Calculated properties

- hafnium germanate [Cmmm], N_O (next to 1 Ge and 2 Hf), 12.5% N substitution: DFT (PBE) calculated ε(lowest unoccupied) − ε(highest occupied) 0.000 eV
- CuAu-ordered In0.5Ga0.5Sb, Zn_Ga, on 1 of 8 sublattice sites: DFT (PBE) calculated ε(lowest unoccupied) − ε(highest occupied) 0.000 eV
- yttrium aluminum indium nitride Y3Al2InN6 [P31m], N_i^{×}, 36-site supercell: mBJ calculated ε(lowest unoccupied) − ε(highest occupied) 1.216 eV
- In4P3As [R3m]: revPBE+D3(BJ) calculated ε(lowest unoccupied) − ε(highest occupied) 0.193 eV
- Y4Bi3Sb [Pm-3m]: rev-vdW-DF2 calculated ε(lowest unoccupied) − ε(highest occupied) 0.000 eV
- HgCd2STe2 [P3m1]: DFT-LDA calculated ε(lowest unoccupied) − ε(highest occupied) 0.000 eV
- InGa2PAs2 [P3m1]: PBE+D3 calculated ε(lowest unoccupied) − ε(highest occupied) 0.000 eV
- GeSi2 [Cm], Ge_i^{×}, 36-site supercell: AM05 calculated ε(lowest unoccupied) − ε(highest occupied) 0.000 eV
- SnGe3 [P-3m1]: DFT (PBEsol) calculated ε(lowest unoccupied) − ε(highest occupied) 0.000 eV
- lithium tin tungsten oxide Li2SnWO6 [R3], V_W^{×}, 40-site supercell: HSE06@PBE calculated ε(lowest unoccupied) − ε(highest occupied) 1.636 eV, net μ_spin per cell 6 μB, max. atomic spin moment ms 0.499 μB
- BaZnSbF [P4/nmm], In_Zn, on 1 of 8 sublattice sites: r2SCAN meta-GGA calculated ε(lowest unoccupied) − ε(highest occupied) 0.000 eV
- B20 cobalt monogermanide, Ge_Co^{×}, 32-site supercell: DFT-LDA calculated ε(lowest unoccupied) − ε(highest occupied) 0.000 eV
- Hf2SSe3 [P3m1], Bi substituting for S, 1 in 4: r2SCAN+D3(BJ) calculated ε(lowest unoccupied) − ε(highest occupied) 0.000 eV
- Si8C5Ge3 [P-4], N_C (site 4 of 4), on 1 of 10 sublattice sites: DFT (PBEsol) calculated ε(lowest unoccupied) − ε(highest occupied) 0.000 eV
- ordered Cd0.5Zn0.5O [Cm], Ga_Cd (site 1 of 3), 11.1% Ga substitution: DFT (PBE) calculated ε(lowest unoccupied) − ε(highest occupied) 0.000 eV
- ordered MoS0.75Te1.25 [Pm], Mo_i^{×}, 24-site supercell: rev-vdW-DF2 (remark: doubtful: the moment doesn't fit the electron count, so bands are partly filled on this k-mesh) calculated ε(lowest unoccupied) − ε(highest occupied) 0.000 eV
- ordered Si0.5Ge0.5 [Cm], V_Si^{×} (next to 1 Ge and 3 Si), 36-site supercell: DFT-LDA calculated ε(lowest unoccupied) − ε(highest occupied) 0.000 eV
- GeSb2SeTe3 [R3m], V_Se^{×}, biaxial ε∥ = -1.5%, (0001) plane in the ordered lattice's basis, cell size 28 atoms: rVV10 calculated ε(lowest unoccupied) − ε(highest occupied) 0.123 eV
- carbon [R-3m], V_C^{×} (site 2 of 2), 36-site supercell: HSE06 hybrid DFT (remark: doubtful: the moment doesn't fit the electron count, so bands are partly filled on this k-mesh) calculated ε(lowest unoccupied) − ε(highest occupied) 0.000 eV, net μ_spin per cell 1 μB, max. atomic spin moment ms 0.106 μB
- In5PAs4 [R3m], Ge substituting for As (site 1 of 4), 6.25% Ge: HSE03 calculated ε(lowest unoccupied) − ε(highest occupied) 0.000 eV
- Mo4S4SeTe3 [P3m1]: rev-vdW-DF2 calculated ε(lowest unoccupied) − ε(highest occupied) 0.000 eV
- ordered Si0.125Ge0.875 [R3m], with +1.6% equibiaxial strain applied parallel to (111): DFT (PBEsol) calculated ε(lowest unoccupied) − ε(highest occupied) 0.000 eV
- Li16BC15 [Fmm2]: PBE0@PBE calculated ε(lowest unoccupied) − ε(highest occupied) 2.864 eV, max. atomic spin moment ms 0.137 μB
- WSeTe [P3m1]: optB88-vdW calculated ε(lowest unoccupied) − ε(highest occupied) 0.195 eV